Computed values

Calculations on MoOF$_{3}$ [Cm, monoclinic] with r²SCAN+U+rVV10 yield an elastic modulus c$_{11}$ of 176 GPa, an elastic modulus c$_{12}$ of 10.1 GPa, an elastic modulus c$_{13}$ of 110 GPa, an elastic modulus c$_{22}$ of 49.0 GPa, an elastic modulus c$_{23}$ of 10.5 GPa and an elastic modulus c$_{33}$ of 179 GPa.

Calculations on C$_{12}$H$_{16}$N$_{2}$O$_{6}$S$_{2}$ [P2$_{1}$/c, monoclinic] with r²SCAN + SOC yield a valence-band spin splitting of 0.00 meV, a valence-band spin-splitting coefficient α of 0.00 eV Å, a spin-splitting energy ΔE (CB) of 0.00 meV and a spin-splitting parameter α of the conduction band of 0.00 eV Å.

Calculations on C14H13N3 [P-1] with r²SCAN+rVV10 shifted to the HSE06 gap yield a RI (long-wavelength limit) of 1.84, an electronic contribution to the dielectric constant of 3.38, a 589 nm refractive index of 1.92, a long-wavelength birefringence of 0.462, an optical birefringence at 589 nm of 0.560 and an Abbe's number of 13.

Calculations on Mn2Se3 [R-3m] with r²SCAN+rVV10 yield a ρλ along the worst axis of 57.4 ×10⁻¹⁶ Ω m² and a transport spin polarization of 100 %.